DFT results

transition-state theory on rev-vdW-DF2//r2SCAN+rVV10 gives tetrakis(dimethylamido)hafnium adsorbed on a full inhibitor layer of pivalic acid (bound by tBuCOOH → C5H9O2* + ½ H2; 3.4 per nm²), less one molecule per cell, on bare (111) face of copper (in-plane cell area 1.48 nm², pressure of the gas 10 Pa) (remark: not checked against measurements; the inhibitors move aside, over an unknown barrier; with estimated vibrations) a log₁₀ of the equilibrium fractional surface coverage of the undissociated molecule at 250 °C, reactions excluded of -10.4.
transition-state theory on HSE06-D3(BJ)//r2SCAN+rVV10 gives Mo(CO)6 adsorbed on a full inhibitor layer of HCOOH (bound by HCOOH + OH* → CHO2* + H2O; 4.1 per nm²), less one molecule per cell, on amorphous SiO2 with 4.1×10¹⁴ OH/cm² (in-plane cell area 1.45 nm², pressure of the gas 10 Pa) (remark: not checked against measurements; one patch of a glass that a learned potential made; the slab has a lower form; with estimated vibrations) a log₁₀ of the equilibrium fractional surface coverage of the undissociated molecule at 250 °C, reactions excluded of -5.8.
transition-state theory on rev-vdW-DF2//r2SCAN+rVV10 gives bis(ethylcyclopentadienyl)ruthenium adsorbed on a full inhibitor layer of CF3COOH (bound by CF3COOH → C2O2F3* + ½ H2; 5.6 per nm²), less one molecule per cell, on bare (100) face of TiN (in-plane cell area 1.78 nm², pressure of the gas 10 Pa) (remark: not checked against measurements; with estimated vibrations) a log₁₀ of the equilibrium fractional surface coverage of the undissociated molecule at 250 °C, reactions excluded of -9.6.
transition-state theory on HSE06-D3(BJ)//r2SCAN+rVV10 predicts that MoCl5 adsorbed on a full inhibitor layer of aniline (bound by aniline + OH* → C6H6N* + H2O; 4.5 per nm²), less one molecule per cell, on amorphous Al2O3 with 7.2×10¹⁴ OH/cm² (in-plane cell area 1.11 nm², pressure of the gas 10 Pa) (remark: not checked against measurements; one patch of a glass that a learned potential made; the adsorbed precursor has a lower state, perhaps behind a barrier; the slab has a lower form; with estimated vibrations) has a log₁₀ of the equilibrium fractional surface coverage of the undissociated molecule at 400 °C, reactions excluded of -8.0.
transition-state theory on rev-vdW-DF2//r2SCAN+rVV10 gives 1,3-diisopropylimidazol-2-ylidene adsorbed on non-crystalline Si3N4 with 4.3 surface NH2 and 4.3 surface NH per square nanometer (in-plane cell area 2.33 nm², pressure of the gas 10 Pa) (remark: not checked against measurements; one patch of a glass that a learned potential made; the slab has a lower form) a log₁₀ of the equilibrium fractional surface coverage of the undissociated molecule at 250 °C, reactions excluded of -4.4.
transition-state theory on rev-vdW-DF2//r2SCAN+rVV10 predicts that HfCl4 adsorbed on a full inhibitor layer of 3-hexyne (bound by hexyne → C6H9* + ½ H2; 3.4 per nm²), less one molecule per cell, on bare (110) face of tungsten (in-plane cell area 1.48 nm², pressure of the gas 10 Pa) (remark: not checked against measurements; with estimated vibrations) has a log₁₀ of the equilibrium fractional surface coverage of the undissociated molecule at 250 °C, reactions excluded of -8.4.
transition-state theory on optB88-vdW//r2SCAN+rVV10 predicts that trimethylgallium adsorbed on a full inhibitor layer of butanethiol (bound by BuSH → C4H9S* + ½ H2; 5.9 per nm²), less one molecule per cell, on bare Mo(110) (1.54 nm² cell, gas at 10 Pa) (remark: not checked against measurements; with estimated vibrations) has a log₁₀ of the equilibrium fractional surface coverage of the undissociated molecule at 250 °C, reactions excluded of -7.6.
transition-state theory on r2SCAN+rVV10 gives (cyclopentadienyl)tris(dimethylamido)hafnium adsorbed on a full inhibitor layer of trimethoxy(propyl)silane (bound by Si(nPr)(OMe)3 + H* → SiC5H13O2* + CH4O; 2.5 per nm²), less one molecule per cell, on amorphous HfO2 with 6.7×10¹⁴ OH/cm² (in-plane cell area 1.19 nm², pressure of the gas 10 Pa) (remark: not checked against measurements; one patch of a glass that a learned potential made; with estimated vibrations) a log₁₀ of the equilibrium fractional surface coverage of the undissociated molecule at 250 °C, reactions excluded of -5.9.
transition-state theory on r2SCAN+rVV10 predicts that (1-ethyl-1,4-cyclohexadiene)(ethylbenzene)ruthenium adsorbed on a full inhibitor layer of 3-hexyne (bound by hexyne → C6H9* + ½ H2; 3.2 per nm²), less one molecule per cell, on bare Ru(0001) (1.57 nm² cell, gas at 10 Pa) (remark: not checked against measurements; with estimated vibrations) has a log₁₀ of the equilibrium fractional surface coverage of the undissociated molecule at 250 °C, reactions excluded of -9.4.
transition-state theory on rev-vdW-DF2//r2SCAN+rVV10 predicts that MoO2Cl2 adsorbed on a full inhibitor layer of butylphosphonic acid (bound by BuPO3H2 + H* → PC4H10O3* + H2; 5.1 per nm²) on dimerized Si(100)-(2×1) surface saturated with one H atom per dimer atom (in-plane cell area 1.18 nm², pressure of the gas 10 Pa) (remark: not checked against measurements; with estimated vibrations) has a log₁₀ of the equilibrium fractional surface coverage of the undissociated molecule at 400 °C, reactions excluded of -10.5.
transition-state theory on rev-vdW-DF2//r2SCAN+rVV10 gives MoCl5 adsorbed on a full inhibitor layer of trimethoxy(propyl)silane (bound by Si(nPr)(OMe)3 → SiC6H15O3* + ½ H2; 1.8 per nm²), less one molecule per cell, on bare (111) face of platinum (in-plane cell area 1.67 nm², pressure of the gas 10 Pa) (remark: not checked against measurements; its electronic state is in doubt; with estimated vibrations) a log₁₀ of the equilibrium fractional surface coverage of the undissociated molecule at 400 °C, reactions excluded of 0.0.
transition-state theory on optB88-vdW//r2SCAN+rVV10 gives MoOCl4 adsorbed on a-Si2N2O surface with 1.7 NH2 nm⁻², 3.4 OH nm⁻² and 3.4 NH nm⁻² (in-plane cell area 1.18 nm², pressure of the gas 10 Pa) (remark: not checked against measurements; one patch of a glass that a learned potential made; the slab has a lower form) a log₁₀ of the equilibrium fractional surface coverage of the undissociated molecule at 250 °C, reactions excluded of -2.4.
transition-state theory on r2SCAN+rVV10 gives 3-hexyne adsorbed on bare C54-TiSi2(001) (1.57 nm² cell, gas at 10 Pa) (remark: not checked against measurements; the adsorbed molecule has a nearly broken bond; the slab has a lower form) a log₁₀ of the equilibrium fractional surface coverage of the undissociated molecule at 250 °C, reactions excluded of 0.0.
transition-state theory on optB88-vdW//r2SCAN+rVV10 gives butanethiol adsorbed on a-MoO3 surface (4.1 OH nm⁻²) representing the native oxide of molybdenum (in-plane cell area 1.46 nm², pressure of the gas 10 Pa) (remark: not checked against measurements; one patch of a glass that a learned potential made) a log₁₀ of the equilibrium fractional surface coverage of the undissociated molecule at 250 °C, reactions excluded of -4.5.